First-principles data

compound & space group & method & result \\
\hline
NaCl-type MnTe & - & r2SCAN+rVV10 & mean Bader effective charge Q$_{B}$ of Mn 1.02 e; mean Bader effective charge Q$_{B}$ of Te -1.02 e \\
La5FePb3 & P63/mcm & r²SCAN & mean Bader effective charge Q$_{B}$ of La 1.25 e; mean Bader effective charge Q$_{B}$ of Fe -1.03 e; mean Bader effective charge Q$_{B}$ of Pb -1.74 e \\
C$_{3}$H$_{5}$N$_{5}$ & P2$_{1}$/c, monoclinic & r2SCAN+rVV10 & mean Bader effective charge Q$_{B}$ of C 0.76 e; mean Bader effective charge Q$_{B}$ of H 0.17 e; mean Bader effective charge Q$_{B}$ of N -0.62 e \\
Ir4Si5 & P-4c2 & r²SCAN & mean Bader effective charge Q$_{B}$ of Ir -1.53 e; mean Bader effective charge Q$_{B}$ of Si 1.22 e \\
Ti$_{6}$TaMo$_{2}$ & C2/m, monoclinic & r²SCAN & mean Bader effective charge Q$_{B}$ of Ti 0.62 e; mean Bader effective charge Q$_{B}$ of Ta -0.29 e; mean Bader effective charge Q$_{B}$ of Mo -1.72 e \\
Ba$_{3}$Mg$_{2}$Ga$_{4}$ & C2/m, monoclinic & r²SCAN & mean Bader effective charge Q$_{B}$ of Ba 1.12 e; mean Bader effective charge Q$_{B}$ of Mg 1.07 e; mean Bader effective charge Q$_{B}$ of Ga -1.38 e \\
In$_{4}$SnSe$_{7}$ & Pc, monoclinic & r2SCAN+rVV10 & mean Bader effective charge Q$_{B}$ of In 1.11 e; mean Bader effective charge Q$_{B}$ of Sn 0.92 e; mean Bader effective charge Q$_{B}$ of Se -0.77 e \\
Ho$_{2}$CoIn$_{8}$ & P4/mmm, tetragonal & r²SCAN & mean Bader effective charge Q$_{B}$ of Ho 1.36 e; mean Bader effective charge Q$_{B}$ of Co -0.48 e; mean Bader effective charge Q$_{B}$ of In -0.28 e \\
SnSO$_{4}$ & Pnma, orthorhombic & r2SCAN+rVV10 & mean Bader effective charge Q$_{B}$ of Sn 1.60 e; mean Bader effective charge Q$_{B}$ of S 4.06 e; mean Bader effective charge Q$_{B}$ of O -1.41 e \\
Hf$_{3}$Mn$_{2}$Ni & P4/mmm, tetragonal & r²SCAN & mean Bader effective charge Q$_{B}$ of Hf 1.20 e; mean Bader effective charge Q$_{B}$ of Mn -1.16 e; mean Bader effective charge Q$_{B}$ of Ni -1.28 e \\
Rb$_{8}$Fe$_{2}$O$_{7}$ & P2$_{1}$/c, monoclinic & r2SCAN+U & mean Bader effective charge Q$_{B}$ of Rb 0.80 e; mean Bader effective charge Q$_{B}$ of Fe 1.68 e; mean Bader effective charge Q$_{B}$ of O -1.40 e \\
Rb$_{3}$K$_{4}$AgBr$_{8}$ & C2/m, monoclinic & r2SCAN+rVV10 & mean Bader effective charge Q$_{B}$ of Rb 0.83 e; mean Bader effective charge Q$_{B}$ of K 0.84 e; mean Bader effective charge Q$_{B}$ of Ag 0.56 e; mean Bader effective charge Q$_{B}$ of Br -0.80 e \\
UCs$_{2}$Cl$_{2}$F$_{4}$ & C2/m, No. 12 & r2SCAN+U & mean Bader effective charge Q$_{B}$ of Cs 0.91 e; mean Bader effective charge Q$_{B}$ of U 2.72 e; mean Bader effective charge Q$_{B}$ of Cl -0.77 e; mean Bader effective charge Q$_{B}$ of F -0.75 e \\
ZrCoGe3 & Cmmm & r²SCAN & mean Bader effective charge Q$_{B}$ of Zr 1.59 e; mean Bader effective charge Q$_{B}$ of Co -0.64 e; mean Bader effective charge Q$_{B}$ of Ge -0.32 e \\
CaGe(SO$_{4}$)$_{3}$ & R3c, rhombohedral & r²SCAN & mean Bader effective charge Q$_{B}$ of Ca 1.72 e; mean Bader effective charge Q$_{B}$ of Ge 2.67 e; mean Bader effective charge Q$_{B}$ of S 4.11 e; mean Bader effective charge Q$_{B}$ of O -1.39 e \\
TiCu2P2 & P-3m1 & r²SCAN & mean Bader effective charge Q$_{B}$ of Ti 1.57 e; mean Bader effective charge Q$_{B}$ of Cu 0.30 e; mean Bader effective charge Q$_{B}$ of P -1.08 e \\
Pd$_{3}$CuGa$_{2}$ & Ibam, orthorhombic & r²SCAN & mean Bader effective charge Q$_{B}$ of Pd -0.38 e; mean Bader effective charge Q$_{B}$ of Cu 0.06 e; mean Bader effective charge Q$_{B}$ of Ga 0.54 e \\
La$_{6}$RhZn & I4/mmm, tetragonal & r²SCAN & mean Bader effective charge Q$_{B}$ of La 0.49 e; mean Bader effective charge Q$_{B}$ of Rh -1.84 e; mean Bader effective charge Q$_{B}$ of Zn -1.12 e \\
CoCrO$_{4}$·H$_{2}$O & C2/c, monoclinic & r2SCAN+U & mean Bader effective charge Q$_{B}$ of Co 1.51 e; mean Bader effective charge Q$_{B}$ of Cr 2.21 e; mean Bader effective charge Q$_{B}$ of O -1.00 e; mean Bader effective charge Q$_{B}$ of H 0.65 e \\
Sr$_{5}$MgIn$_{4}$ & P4/mmm, tetragonal & r²SCAN & mean Bader effective charge Q$_{B}$ of Sr 1.25 e; mean Bader effective charge Q$_{B}$ of Mg -0.90 e; mean Bader effective charge Q$_{B}$ of In -1.34 e \\
C$_{16}$H$_{19}$FO & P2$_{1}$, monoclinic & r2SCAN+rVV10 & mean Bader effective charge Q$_{B}$ of C 0.08 e; mean Bader effective charge Q$_{B}$ of H 0.03 e; mean Bader effective charge Q$_{B}$ of O -1.22 e; mean Bader effective charge Q$_{B}$ of F -0.68 e \\
MgPt2In3 & Pmc21 & r²SCAN & mean Bader effective charge Q$_{B}$ of Mg 1.60 e; mean Bader effective charge Q$_{B}$ of Pt -1.57 e; mean Bader effective charge Q$_{B}$ of In 0.52 e \\
CaCr$_{2}$As$_{2}$ & I4/mmm, tetragonal & r²SCAN & mean Bader effective charge Q$_{B}$ of Ca 1.46 e; mean Bader effective charge Q$_{B}$ of Cr 0.68 e; mean Bader effective charge Q$_{B}$ of As -1.41 e \\
HfZr$_{2}$IrAg$_{2}$Al$_{3}$ & Amm2, orthorhombic & r²SCAN & mean Bader effective charge Q$_{B}$ of Hf 1.59 e; mean Bader effective charge Q$_{B}$ of Zr 1.56 e; mean Bader effective charge Q$_{B}$ of Ir -4.17 e; mean Bader effective charge Q$_{B}$ of Ag -2.36 e; mean Bader effective charge Q$_{B}$ of Al 1.39 e \\
K$_{3}$PuO$_{4}$(OH)$_{2}$·2H$_{2}$O & P2$_{1}$/c, monoclinic & r2SCAN+U & mean Bader effective charge Q$_{B}$ of K 0.88 e; mean Bader effective charge Q$_{B}$ of Pu 2.76 e; mean Bader effective charge Q$_{B}$ of O -1.13 e; mean Bader effective charge Q$_{B}$ of H 0.61 e \\
RuAg$_{2}$TlCl$_{8}$ & P2/m, No. 10 & r2SCAN+rVV10 & mean Bader effective charge Q$_{B}$ of Tl 1.28 e; mean Bader effective charge Q$_{B}$ of Ag 0.67 e; mean Bader effective charge Q$_{B}$ of Ru 1.24 e; mean Bader effective charge Q$_{B}$ of Cl -0.48 e \\
RuBi$_{4}$ & P4/nbm, tetragonal & r2SCAN+rVV10 & mean Bader effective charge Q$_{B}$ of Ru -0.51 e; mean Bader effective charge Q$_{B}$ of Bi 0.13 e \\
Sb(SeH)Se & Pnma, orthorhombic & r2SCAN+rVV10 & mean Bader effective charge Q$_{B}$ of Sb 1.03 e; mean Bader effective charge Q$_{B}$ of H -0.06 e; mean Bader effective charge Q$_{B}$ of Se -0.48 e \\
Sr$_{3}$Ag$_{2}$Ge$_{4}$ & C2/m, monoclinic & r²SCAN & mean Bader effective charge Q$_{B}$ of Sr 1.42 e; mean Bader effective charge Q$_{B}$ of Ag -0.61 e; mean Bader effective charge Q$_{B}$ of Ge -0.76 e \\
CaNiAs & P$\bar{6}$m2, hexagonal & r²SCAN & mean Bader effective charge Q$_{B}$ of Ca 1.43 e; mean Bader effective charge Q$_{B}$ of Ni -0.37 e; mean Bader effective charge Q$_{B}$ of As -1.06 e \\
Na$_{3}$CeRh$_{2}$Se$_{6}$ & C2/m, monoclinic & r²SCAN & mean Bader effective charge Q$_{B}$ of Na 0.84 e; mean Bader effective charge Q$_{B}$ of Ce 1.78 e; mean Bader effective charge Q$_{B}$ of Rh 0.39 e; mean Bader effective charge Q$_{B}$ of Se -0.85 e \\
Tb5Tl3 & P63/mcm & r²SCAN & mean Bader effective charge Q$_{B}$ of Tb 1.21 e; mean Bader effective charge Q$_{B}$ of Tl -2.02 e \\